compound & space group & system & method & remark & isotropic hyperfine coupling constant of ⁵⁹Co [MHz] & ⁵⁹Co dipolar hyperfine term A_dip (A_∥ = A_iso + 2A_dip) [MHz] \\
\hline
HfZrO4 & Pc & cobalt incorporated on the hafnium sublattice (Co_Hf), polar orthorhombic phase, Hf and Zr in alternate (001) planes, charge -1, spin 2, about C1 symmetry, nucleus: Co with 6 O at 1.86 to 2.22 Å, part of the defect and with the most spin & PBEsol on HSE06 geometries & transition-metal guests' couplings missed their lab check; the orbital term is left out, and may be large & -118 & 41.4 \\